Simulation summary

Q: What does r2SCAN+U give for TiVO4 (P21/c)?
A: The electron density of states mass is 2.3 m_e, the effective density of conduction states at 300 K is 8.9e+19 per cm³, the distance to the next conduction band of its spin is 0.29 eV, the hole mass is 6.8 m_e, the hole density of states mass is 21 m_e and the effective density of valence states at 300 K is 2.4e+21 per cm³.

Task: estimate the r2SCAN+rVV10 result for PtRb₂Cl₄ (P4/mmm, No. 123).
Answer: electron density of states mass 1.5 m_e, effective density of conduction states at 300 K 4.4e+19 per cm³, distance to the next conduction band 3.27 eV, hole mass 9.3 m_e, hole density of states mass 15 m_e and effective density of valence states at 300 K 1.4e+21 per cm³